Within r2SCAN, Sn substituting for Ga in a sheet of In3GaSe3S (1 in 4) (remark: doubtful) is found to have an electron work function of 4.66 eV.